Calculated properties

Formula, Space group, Case, Method, Remark, Result
α-cristobalite SiO2(101) with 2.4 OSiMe3 and 2.4 OH per nm², -, "O atom (in C2HF3O2; bonded to C, and to Si of the surface) of reacted CF3COOH (turned into C3H4F3O2 (with CH3 from the slab, on Si)), coverage 0.61 per nm²", r2SCAN ΔSCF on r2SCAN+rVV10 geometries, not checked against measurements; one of several forms of this termination; other products may be lower, "O 1s CLS vs. C-bonded O in gas-phase CF3COOH -2.34 eV; initial-state contribution to the O 1s core-level shift relative to O bonded to C in gas-phase CF3COOH -1.04 eV; O 1s core-level shift minus its initial-state part, relative to O bonded to C in gas-phase CF3COOH -1.30 eV"
wurtzite ZnO with S on 4.17% of the anion sites, -, "stress-free, Zn48O46S2 cell", HSE06, not checked against measurements, a-axis lattice parameter 3.272 Å; cell parameter c 5.260 Å
monoclinic HfO2, P21/c, "Ti on Hf's site next to a vacancy of O, charge -2, spin 1, on the O site with 4 Hf at a mean 2.20 Å, about C1 symmetry, nucleus: Ti with 6 O at 2.13 to 2.29 Å, part of the defect and with the most spin", HSE06, "not checked against measurements; the sign means little, as η is near 1", e²qQ/h of ⁴⁷Ti 20.0 MHz; asymmetry parameter η 0.94
unsupported (011) nanosheet comprising 8 cationic layers of m-ZrO2 (P21/c), -, "H2O adsorbed on both faces, 5 per 38 Å² on each", r2SCAN+rVV10, the same calculation in HSE06 missed its lab check; some molecules are loosely bound and turn easily; sensitive to the arrangement of H; the k-mesh can miss a band edge, ionisation energy from the bulk band edge (mean of both faces) 5.86 eV
Cl segregated at the Σ7 (321)[-111] symmetric tilt grain boundary in fcc Rh, -, one impurity atom per 0.81 nm², r2SCAN, only its sign was checked against measurements; the host has moments that may be an artifact, "Rice-Wang strengthening energy per solute atom (positive = strengthening, negative = embrittling), solute left at its as-cleaved site -2.80 eV; ΔW_sep (solute at its as-cleaved surface site) -0.55 J/m²"
gas-phase ion-pair formation e⁻ + TaCl3(NEtMe) → TaCl2(NEtMe)⁺ + Cl⁻ + e⁻, -, -, PBE0-D3(BJ)//ωB97X-D3(BJ), not checked against measurements, thermochemical threshold at 0 K 7.53 eV
single Ag adatom on a free-standing pristine 1T-TiS2 monolayer, -, transition state for permeation through the layer, r2SCAN+rVV10, -, E_def of the sheet 3.20 eV
reaction Cu(cod)* + O* → Cu* + cyclo[CH(O)CH2CH2CHCHCH2CH2CH]* on Cu(111), -, "cod: 1,5-cyclooctadiene", harmonic transition-state theory on optB88-vdW//rev-vdW-DF2, "the same calculation in rev-vdW-DF2 missed its lab check on barriers; the saddle is only one stage's, and another may be higher; the barrier may be too low, as DFT didn't follow the whole path; DFT didn't follow the whole path", log10 of the forward rate constant in site⁻¹ s⁻¹ at 200 °C and unit coverages -1.3; log10 of the forward rate constant in site⁻¹ s⁻¹ at 300 °C and unit coverages 1.0; log10 of the forward rate constant in site⁻¹ s⁻¹ at 400 °C and unit coverages 2.5; log10 of the backward rate constant in site⁻¹ s⁻¹ at 300 °C and unit coverages 9.2
"layered hexagonal GaN alloyed with Zn and Ta (16.7% and 8.33% of the cation sublattice, respectively), flat layers imposed", -, "unstressed, disorder represented by a single Ga36Zn8Ta4N48 quasirandom cell", PBEsol, not checked against measurements, a-axis lattice parameter 3.350 Å; cell parameter c 4.678 Å
"layered hexagonal AlN doped with 16.7 cat% Gd, held flat", -, "epitaxially strained to the (0001) plane of the wurtzite phase at +1% biaxial strain, single Al40Gd8N48 SQS", LDA, not checked against measurements, a-axis lattice parameter 3.240 Å; cell parameter c 4.592 Å
intralayer Se interstitial in freestanding monolayer 2H-WSe2 under 2% biaxial tensile strain, -, -, rev-vdW-DF2, -, equilibrium charge state at midgap 0.00 e
Si (Fd-3m) with Te on 1.56% of the Si sites (7.7×10²⁰ cm⁻³), -, "periodic array of neutral dopants, at the undoped r2SCAN lattice, no spin-orbit coupling", r2SCAN, not checked against measurements; the band is ill-defined at some k-points, spectral weight retained by the unfolded band at EF 63 %; tellurium admixture in the band at the Fermi energy 11 %; host band weight on the substitution site before doping (at the Fermi surface) 1.6 %